Crystal; Symmetry; System; Functional; Result
tetragonal GaIrO4; I4_1md, #109; -; MACE-MPA-0 (machine-learned potential); "Hill shear modulus 70.14 GPa; isotropic Young's modulus in the Voigt–Reuss–Hill (VRH) scheme 187.2 GPa; C11 341.5 GPa; C12 68.04 GPa; C13 136.9 GPa; C33 338.8 GPa"
rhombohedral AlGa2In4As7; R3m, #160; neutral indium vacancy defect (VIn) (site 3 of 4), periodic cell with 56 atoms; HSE; "calculated widest band gap in the vicinity of the Fermi level 0.341 eV; calculated ε(lowest unoccupied) − ε(highest occupied) 0.000 eV"
FeSi2; P4/mmm; Ru substituting for Fe, 1 in 8; HSE; substitution energy -1.21 eV
monoclinic LuSi; P2_1/m, #11; -; r²SCAN; Debye temperature derived from elastic moduli 360.5 K
Ir3CuAl4; P4/mmm; -; MACE-MPA-0 (machine-learned potential); "Hill shear modulus 93.11 GPa; isotropic Young's modulus in the Voigt–Reuss–Hill (VRH) scheme 245.3 GPa; C11 322.7 GPa; C12 169.7 GPa; C13 183.5 GPa; C33 293.2 GPa"
In5P2Sb3; Cm; -; r²SCANh; "calculated widest band gap in the vicinity of the Fermi level 0.203 eV; calculated ε(lowest unoccupied) − ε(highest occupied) 0.203 eV"
trigonal In3Cu8Ag; P3m1, #156; neutral copper vacancy defect (VCu) (site 2 of 4), periodic cell with 36 atoms; r²SCAN+D4; mean density of states in a window of roughly ±0.4 eV centred on EF 0.304 states/eV per atom
monoclinic TiZrSe4; P2/m, #10; sodium substitutional on titanium (NaTi), Na doping level: 12.5%; r²SCAN+rVV10; mean density of states in a window of roughly ±0.4 eV centred on EF 0.261 states/eV per atom